DFT results

[HSE06 on r2SCAN geometries] amorphous InGaZnO4 of low density (5.24 g/cm³), Ga atom (bonded to 4 O; 3.46 Å from the defect) at an O vacancy holding one H (charge -1; as H on metal; the missing O was bonded to 2 In and 1 Ga; nearest metals In at 1.6 Å, In at 2.0 Å, In at 2.9 Å, In at 3.5 Å and Ga at 3.5 Å) (remark: such values missed their lab check; a learned potential made the glass; metals trap two of the electrons, and in HSE06 such forms are almost never as stable as charge +1): gallium-71 quadrupolar coupling C_Q = 16.7 MHz